Simulation summary

gallium(III) arsenide (GaAs) (space group F-43m), undissociated screw dislocation, 1/2⟨110⟩ dislocation, line along ⟨110⟩, most stable core structure found, dipole array with a core–core distance of 20 Å; HSE06 on r2SCAN geometries (remark: not checked against measurements; a split core, whose energy depends on the cell; the lowest core is split in two, so its energy depends on the cell); E_core + Eel per unit length of dislocation 0.754 eV/Å